With PBEsol on HSE06 geometries, we obtain for a La dopant on a Zr site neighboring a Ta dopant on a Zr site in monoclinic ZrO<sub>2</sub> (q = -1, S = 1/2, approximately C1 symmetry) a summed spin population Σρ(La) of 0.00 electrons, a summed spin population Σρ(O) of 0.29 electrons, a summed spin population Σρ(Ta) of 0.47 electrons and a summed spin population Σρ(Zr) of 0.24 electrons.